ZnInGaO4 (indium gallium zinc oxide) [R3m], Li incorporated on the In sublattice | r2SCAN meta-GGA | unpaired electron count at charge +1 1 | unpaired electron count at charge 0 0.0 | unpaired electron count at charge -1 1 | unpaired electron count at charge -2 0.0
bare α-quartz SiO2(0001), closed by siloxane bridges, recoil ejection of O from the surface, kick 25° from the outward normal at a random open azimuth to the O atom, which has 2 O-Si bonds to the surface and is outermost, 1.44 nm² cell at 0 K, one trajectory after a recoil of 11.57 eV | r²SCAN molecular dynamics | ΔPE at 5.47 fs 2.01 eV | ΔPE at 11.01 fs 5.36 eV | ΔPE at 20.35 fs 8.02 eV | ΔPE at 33.13 fs 9.00 eV | ΔPE at 50.49 fs 9.03 eV | ΔPE at 66.17 fs 9.10 eV